Calculations on bcc molybdenum with DFT (r2SCAN) yield an electronic density of states near the Fermi level (within about 0.2 eV) of 0.571 states/eV per atom and a mean Fermi velocity ⟨v_F⟩ of 8.286 10⁵ m/s.
With DFT (r2SCAN), we obtain for Cs6OBr3Cl (R-3c) a mean atomic volume of 42.6 Å³ per atom.
Calculations on a (11-20) film of SrGe2 (about 8 Å thick, with La for the outermost Sr) with DFT-PBE yield a vacuum work function of 3.87 eV.
With LAK, we obtain for a neutral vacant molybdenum site in Mo6PtAl (Pm-3) (32-atom cell, from the pure elements) (remark: doubtful: it includes the strain energy of another functional's geometry) a ΔE_f of 2.56 eV.
With MACE-MPA-0 (machine-learned potential), we obtain for ZnCdSn2O6 (R3) a polycrystalline transverse sound velocity of 2.303 km s⁻¹ and a Debye temperature from elastic constants of 331.9 K.
With DFT-PBEsol, we obtain for LiAlSi (P4/nmm) an electronic density of states near the Fermi level (within about 0.4 eV) of 0.186 states/eV per atom.
With DFT (LDA), we obtain for the (11-20) surface of LiGaSe2 (lithium gallium diselenide) (R3m) (8.1 Å film) an E_vac − E_CBM of 4.74 eV.
Calculations on a (110)-oriented zincblende aluminium antimonide surface (8.7 Å film) with DFT-PBEsol yield a mean nearest-neighbor separation of 2.653 Å, a film thickness (nucleus to nucleus) of 7.111 Å and a minimum atomic pair distance r_min of 2.643 Å.
In experiments on SrTaNO2 (I4/mcm), the optical gap is 2.2 eV (perovskite, diffuse reflectance). Calculations on perovskite SrTaNO2 (I4/mcm) with HSE06@PBE yield a computed band gap of 2.24 eV.
Calculations on a (001)-oriented Hf2Cd surface (I4/mmm) (20.6 Å film) with r2SCAN+rVV10 yield a vacuum work function of 4.35 eV.
Calculations on a neutral interstitial nitrogen atom in WMoRu6 (P-6m2) (24-atom cell) with DFT-PBEsol yield a maximum atomic displacement in the host lattice of 0.130 Å.
Calculations on a (100)-oriented VNbO4 surface (Imm2) (4.0 Å film) with optB88-vdW yield a max. atomic spin moment m_s of 1.638 Bohr magnetons.
Calculations on the (100) surface of Co3Ag (Pmmn) (4.1 Å film) with DFT-PBE yield a vacuum work function of 4.70 eV.
Calculations on the (010) surface of Pt2GeSi (Pmc21) (18.3 Å film) with DFT-PBE yield a mean nearest-neighbor separation of 2.430 Å, a film thickness (nucleus to nucleus) of 16.80 Å and a minimum atomic pair distance r_min of 2.342 Å.
With DFT (LDA), we obtain for HfSeTe (P3m1) a formation energy of -1.07 eV/atom.
With DFT-PBE, we obtain for a (111) film of NbCd3 (about 12 Å thick) an electronic density of states near the Fermi level (within about 0.2 eV) of 1.058 states/eV per atom.